Calculated properties

LAK on r²SCAN geometries run on amorphous In-Ga-Zn oxide (In:Ga:Zn = 4:1:1), In atom (bonded to 5 O; to 6 O without the defect; 3.97 Å from the defect) (the lower in coupling of 2 such) at an O vacancy (charge +2; the missing O was bonded to 2 In and 2 Ga; nearest metals Ga at 2.2 Å, In at 2.3 Å, In at 2.5 Å, Ga at 2.8 Å and Zn at 3.3 Å) (remark: such values missed their lab check, which had only other elements; a learned potential made the glass; includes a lasting rearrangement of the glass) finished: ¹¹⁵In NQCC (C_Q) = -238 MHz
r2SCAN run on cubic silver telluride AgTe₃ (Im3̄m), r²SCAN geometry (remark: without dispersion, so weakly bound layers or chains may lie too far apart; the lattice has imaginary phonons at 295 K in one or more functionals) finished: ⟨vF⟩ = 10.8 ×10⁵ m/s
transition-state theory on HSE06-D3(BJ)//r²SCAN+rVV10 run on AlN(0001) with a mixed 3:1 NH₂:NH₃ termination, one group on every top Al atom, acetylacetone (enol) adsorbed, 10 Pa gas pressure, 1.00 nm² cell (remark: not checked against measurements; the polar slab has an unscreened field) finished: base-10 logarithm of the equilibrium fractional coverage of the intact adsorbate at 250 °C, without reactions = -7.9
r²SCAN + SOC + Boltzmann transport with a constant relaxation time run on MgZn2-type ZrOs₂, r²SCAN geometry (remark: the same calculation in r2SCAN missed its lab check on Hall coefficients for a constant mean free path) finished: weak-field ordinary Hall coefficient at 295 K with the magnetic field along the a axis = 0.894 ×10⁻¹⁰ m³/C, weak-field ordinary Hall constant at 295 K for a c-axis field (positive if hole-like) = -4.38 ×10⁻¹⁰ m³/C, 295 K ordinary Hall coeff. (low field, avg. over directions, − for electrons, + for holes) = -0.865 ×10⁻¹⁰ m³/C
r²SCAN-D4//PBE0-D3(BJ) run on the gas-phase reaction Pb(OMe)4 → Pb(OMe)3 + OMe (remark: not checked against measurements) finished: bond-breaking enthalpy at 298 K = 128.7 kJ/mol
r²SCAN+rVV10 run on cubic rocksalt (B1) AlN with zinc and tungsten substituting 6.25% and 2.08% of the cations, respectively, 0 GPa, Al₄₄Zn₃WN₄₈ quasirandom supercell, single configuration (remark: this method missed its lab check) finished: E − Ewz = 308.9 meV per formula unit
ωB97X-D3(BJ) run on initial complex formed between PtCl₂(CO)₂ and SiH₂ in the gas phase en route to the insertion product Pt(SiH₂Cl)Cl(CO)₂, multiplicity: singlet finished: scissile Pt–Cl bond distance = 2.34 Å, Mayer bond order (MBO) of the Pt–Cl bond cleaved during the reaction = 0.59, platinum–silicon distance for the bond that the reaction forms = 3.16 Å, Mayer bond index of the Pt-Si bond that the reaction creates = 0.13, silicon–chlorine distance for the bond that the reaction forms = 2.39 Å, Mayer bond index of the Si-Cl bond that the reaction creates = 0.57
HSE06 (relaxed in HSE06) run on oxygen vacancy (V_O) in amorphous gallium zinc oxide with Ga:Zn = 2:1 (remark: a learned potential made the glass; not checked against measurements; the RPA puts such levels lower in energy) finished: sample-to-sample standard deviation of the ε(+2/0) charge transition level, each charge state at its most stable site = 0.22 eV
r²SCAN+rVV10 with PBEsol's Born charges and ε∞ run on rutile TiO2 with 1 Al for Ti and 1 Ta for Ti in 8 formula units, lowest arrangement found, (001) film at -2% biaxial strain, space group Cm, the ideal rutile cell's axes a ≤ b, single domain at 0 K and fixed strain (remark: this method missed its lab check; the cell is polar, so this may be a frozen ferroelectric's response; undoped rutile TiO2 comes out much too soft) finished: smallest principal value of the zero-frequency dielectric tensor = 75.8, intermediate principal static dielectric constant = 85.7, maximum static dielectric eigenvalue ε_max = 166
r²SCAN molecular dynamics run on bare monoclinic HfO₂(1̄11) slab, one impact of a neutral 25 eV H atom, incident along the normal, aimed at a point 0.1 Å from the highest Hf atom, on a line that passes 1.69 Å from O at the top and 0.10 Å from Hf 0.9 Å below the top, slab at 0 K (remark: not checked against measurements; one trajectory, not a mean) finished: residual broken-bond count in the slab = 0.00
r2SCAN run on polar Pca2₁ Hf₀.₅Zr₀.₅O₂ containing La on 6.25% of cation sites together with compensating O-site vacancies on 1.56% of O sites, ε = +2% (biaxial), (111) film, Hf₁₅Zr₁₅La₂O₆₃ SQS supercell, uniform P reversal, oxygen moving across the cation planes via a Pbcm structure (remark: the same calculation in r2SCAN+rVV10 missed its lab check; real films switch at far lower fields) finished: ideal coercive field from the steepest point of the switching energy profile, forward = 17.7 MV/cm, intrinsic coercive field from the maximum slope of the switching path, backward = 16.5 MV/cm
r2SCAN run on polar orthorhombic (Pca21) HfO2 with Y on 6.25% of the cation sites, Si on 3.12% of the cation sites and compensating vacancies on 1.56% of the O sites, stress-free, one quasi-random Hf29Y2SiO63 cell, single domain, axis 1 the long one and 3 along the polarization as counted from fluorite (remark: not checked against measurements) finished: stiffness coefficient C44 = 80 GPa, stiffness coefficient C55 = 73 GPa, stiffness coefficient C66 = 113 GPa
LDA run on cubic rocksalt (B1) ZnO with sodium and scandium substituting 4.17% and 4.17% of the cations, respectively, 0 GPa, Zn₄₄Na₂Sc₂O₄₈ quasirandom supercell, single configuration (remark: the same calculation in HSE06 missed its lab check) finished: computed band gap (counting any defect levels) = 1.28 eV
r²SCAN+rVV10 run on Y–Gd co-doped polar o-phase Hf₀.₅Zr₀.₅O₂ (Pca2_1) with Y on 6.25% and Gd on 6.25% of cation sites, compensated by vacancies on 3.12% of O sites, 0 GPa, Hf₁₄Zr₁₄Y₂Gd₂O₆₂ quasirandom supercell, single configuration finished: mean static k value at fixed strain = 24.0, ε11^S (static, a = long axis) = 20.5, ε22(0), electronic plus ionic, at fixed strain = 24.0, εc at fixed strain (static, polar axis) = 27.6
r2SCAN run on an O vacancy near the interface of amorphous HfO2 on amorphous Al2O3, 0.9 Å into the amorphous Al2O3 from interface 1, total charge 0, reaction: the O vacancy + H2 → 2 H on its cations (remark: one path at one site in one model; the products have a lower arrangement; not checked against measurements) finished: formation energy of the final state from the neutral site and gas-phase H₂ = -0.41 eV
r²SCAN-D4//PBE0-D3(BJ) run on the gas-phase reaction VOBr3 → VOBr2 + Br finished: bond-breaking enthalpy at 298 K = 295.2 kJ/mol
r²SCAN with half a core hole run on amorphous In-Zn oxide (In:Zn = 1:3), O atom (neighbours Zn at 1.93 Å (which has 4 O), Zn at 1.98 Å (4 O), Zn at 2.05 Å (5 O), In at 2.09 Å (6 O)), defect-free, quenched sample 1, 1 eV broadening, energy scale calibrated to ZnO's measured peak (remark: not checked against measurements; a learned potential made the glass) finished: O K-edge absorption intensity at the top of peak 1 of 3 (as a cross section) = 0.83 Mb, O K-edge XAS peak cross-section (peak 2 of 3) = 1.02 Mb, O K-edge XAS peak height (absolute cross section, 3rd of 3 peaks) = 1.03 Mb
rev-vdW-DF2 run on Mo(CH₃NCH₂)(N(CH₃)₂) on the (111) surface of molybdenum finished: longest molybdenum-nitrogen bond length in the adsorbate = 2.17 Å, longest carbon-nitrogen bond length in the adsorbate = 1.48 Å
ωB97M-V//ωB97X-D3(BJ) run on gas-phase dissociation ZrCl4(NMe3) → ZrCl3(NMe3) + Cl (remark: not checked against measurements) finished: bond dissociation energy (BDE) at 0 K = 4.65 eV
transition-state theory on optB88-vdW//r²SCAN+rVV10 run on bare Ru(0001), (2,4-dimethylpentadienyl)(ethylcyclopentadienyl)ruthenium adsorbed on a full inhibitor layer of acetic acid (bound by AcOH → C2H3O2* + ½ H2; 7.6 per nm²), less one molecule per cell,, 1.57 nm² cell (remark: not checked against measurements; with estimated vibrations) finished: log10 of the molecular desorption rate constant in s⁻¹ at 150 °C = 11.7
PBEsol run on 2-atom Sn cluster on α-SiO₂(101) (cristobalite) with a surface F density of 4.9 nm⁻², lowest-energy structure found, unreacted with the surface (remark: the same calculation in r2SCAN+rVV10 missed its lab check; the program warned about an electronic state) finished: energy released per atom on forming the adsorbed cluster from free gas-phase atoms (positive if exothermic) = 1.47 eV
r²SCAN+rVV10 run on H₂O on clean Re(0001), associative (non-dissociative) adsorption at 0.95 nm⁻² finished: deformation energy of the surface = 0.04 eV, deformation energy of the adsorbate = 0.01 eV, interaction energy of adsorbate and substrate frozen in their adsorbed geometries = -0.76 eV, nonlocal dispersion contribution to the adsorption energy = -0.16 eV, ΔZPE_ads = 0.08 eV, maximum adsorbate vibrational wavenumber (harmonic approximation) = 3760 cm⁻¹
ωB97M-V/SMD//B3LYP-D4 run on first transition state of Si-N bond breaking in the wet etching of SiCN by aqueous HF₂⁻ (cluster model Si(NH₂)₃-NHSi(CH₃)₃), 3 further explicit waters, etchant at 1 mol/L, associative path; at this point: Si-F forms finished: Wiberg index of the scissile Si–N bond to the leaving group = 0.82, intrinsic atomic orbital partial charge on the central silicon atom = 1.74 e, leaving-nitrogen IAO charge = -1.16 e, Wiberg bond index of the forming Si–F bond = 0.18
ωB97M-V//ωB97X-D3(BJ) run on the gas-phase dissociation Ge(OH)(acac)⁺ → Ge(acac)⁺ + OH, acac: acetylacetonato (remark: not checked against measurements) finished: dissociation energy at 0 K = 1.78 eV